Calculated properties

- DyCo3P2 in Pmmn: r2SCAN net non-4f magnetic moment 1.12 μB per formula unit, μ₀M (excl. 4f moments) 0.17 T, degree of spin polarisation at the Fermi energy in per cent (4f moments omitted) 22